Computed values

According to DFT (r2SCAN), CeTh3S8 in I4/mmm has an EFG Vzz (Ce) of -0.087 ×10²¹ V/m², an asymmetry parameter of the electric field gradient at Ce of 0.00, an EFG Vzz (S) of 1.31 ×10²¹ V/m², an asymmetry parameter of the electric field gradient at S of 0.12, a S quadrupolar coupling magnitude of 2.19 MHz and a highest pure quadrupole resonance frequency of sulfur of 1.10 MHz.

According to DFT (r2SCAN), SrYbF5 in C2/c has an Yb atomic magnetic moment μ(Yb) of 0.97 Bohr magnetons.

According to DFT (r2SCAN), Sr2BiO4 in Pbam has a 6s-projected electron count per Bi site in the occupied bands of 1.5, a normalized first moment of the occupied Bi 6s projected density of states about EF of -9.44 eV, a 6p-projected electron count per Bi site in the occupied bands of 1.3, a normalized first moment of the occupied Bi 6p projected density of states about EF of -4.76 eV, a 2p-projected electron count per O site in the occupied bands of 5.1 and a normalized first moment of the occupied O 2p projected density of states about EF of -3.02 eV.

At the DFT (r2SCAN) level, HfZr2PdCu2Al3 in Amm2 shows a volume per atom of 16.8 Å³ per atom.

According to DFT (r2SCAN), Zr3Al5 in Pmmm has a N(EF) of 0.44 per eV per atom.

According to DFT (r2SCAN), Y3RuRh2 in Cmmm has a mean atoms-in-molecules (AIM) charge on Y of 1.57 e, a mean atoms-in-molecules (AIM) charge on Ru of -1.60 e and a mean atoms-in-molecules (AIM) charge on Rh of -1.56 e.

According to DFT (r2SCAN), Ca3AuIn3Sn2 in P-62m has a Ca-3d N(EF) per eV per Ca atom of 0.13, an Au-5d N(EF) per eV per Au atom of 0.068, an In-5s N(EF) per eV per In atom of 0.086, an In-5p N(EF) per eV per In atom of 0.16, a Sn-5s N(EF) per eV per Sn atom of 0.036 and a Sn-5p N(EF) per eV per Sn atom of 0.19.

According to DFT (r2SCAN), Mg13Ga3 in Amm2 has a Ga-4s N(EF) per eV per Ga atom of 0.080 and a Ga-4p N(EF) per eV per Ga atom of 0.46.

At the r²SCAN+rVV10 level, La4AuTe3 in Cmmm shows a second-order elastic constant C11 of 92.2 GPa, a second-order elastic constant C12 of 23.4 GPa, a second-order elastic constant C13 of 64.1 GPa, a second-order elastic constant C22 of 130 GPa, a second-order elastic constant C23 of 20.8 GPa and a second-order elastic constant C33 of 91.8 GPa.

According to r²SCAN+rVV10, Ba2CaPbSe4 in P2/m has a formation energy from the elements of -1.92 eV per atom.

According to DFT (r2SCAN), Ti5In2C3 in R-3m (remark: metallic, and in good metals electrons carry most of the heat) has a PBEsol Wiedemann-Franz electronic thermal conductivity κel at 300 K of 54 W m-1 K-1, a K/μ of 1.31, a vl of 7.15 km s⁻¹, a shear sound velocity of 4.40 km s⁻¹, an average sound velocity of 4.86 km s⁻¹, a Debye temp. of 599 K and a minimum lattice thermal conductivity of 1.5 W m-1 K-1.

At the DFT (r2SCAN) level, Ca2PdZn3Al4 in P-4m2 shows an average Bader volume of Ca of 14.3 Å³, an average Bader volume of Pd of 28.2 Å³, an average Bader volume of Zn of 25.3 Å³ and an average Bader volume of Al of 14.5 Å³.

According to DFT (r2SCAN), ZrTi2Rh4As4 in Pm has a volume per atom of 16.5 Å³ per atom.

According to DFT (r2SCAN), Sr3CoTaO7 in Fmm2 has a mean combined spin moment of each Co atom and the polarization it induces of 3.63 Bohr magnetons.

According to DFT (r2SCAN), NbRhPdPt in I-4m2 has a CIELAB lightness L* of 79, an a* of 2, a CIELAB b* (+ yellow, − blue) of -5 and a C* (CIELAB color) of 5.

At the DFT (r2SCAN) level, Sc3PdAl12 in P4/mmm shows a ratio of absorption cross-section to particle volume for a small sphere suspended in water at wavelengths of 400 to 700 nm of 11 μm²/μm³ and a ratio of absorption cross-section to particle volume for a small sphere suspended in water at wavelengths of 700 to 1350 nm of 3.4 μm²/μm³.

According to DFT (r2SCAN), La2IrPt in P-3m1 has a ratio of absorption cross-section to particle volume for a small sphere suspended in water at wavelengths of 400 to 700 nm of 13 μm²/μm³ and a ratio of absorption cross-section to particle volume for a small sphere suspended in water at wavelengths of 700 to 1350 nm of 8.7 μm²/μm³.

At the DFT (r2SCAN) level, Ca2ZnSn3 in P6_3/mmc shows an ε′(633 nm) of 25 and an ε2 at 633 nm of 30.

According to r²SCAN+rVV10, Rb6At2Cl3 in C2/m has an interstitial electron count per f.u. of 0.45.

According to DFT (r2SCAN), Na4BeF6 in Cc has a formation energy from the elements of -3.08 eV per atom.

At the r²SCAN+rVV10 level, La6Sb3P2Se in C2/m shows a second-order elastic constant C44 of 65.5 GPa, a second-order elastic constant C55 of 31.8 GPa, a second-order elastic constant C66 of 29.5 GPa, a second-order elastic constant C15 of 17.1 GPa, a second-order elastic constant C25 of -9.2 GPa and a second-order elastic constant C35 of -7.7 GPa.

At the DFT (r2SCAN) level, Th7Pb in Fm-3m shows a NN Th–Pb separation of 3.53 angstrom and a shortest Th–Th bond length of 3.53 angstrom.

At the DFT (r2SCAN) level, Ba2NiAuN in P4/mmm shows a Ni quadrupolar coupling magnitude of 6.91 MHz, a highest pure quadrupole resonance frequency of nickel of 3.45 MHz, an EFG Vzz (N) of -2.29 ×10²¹ V/m², an asymmetry parameter of the electric field gradient at N of 0.00, a N quadrupolar coupling magnitude of 1.13 MHz and a highest pure quadrupole resonance frequency of nitrogen of 0.850 MHz.

At the r²SCAN+rVV10 level, Rb2ZnBiH in P2_1/m shows an average Bader volume of Rb of 32.4 Å³, an average Bader volume of Zn of 23.2 Å³, an average Bader volume of Bi of 58.2 Å³ and an average Bader volume of H of 16.3 Å³.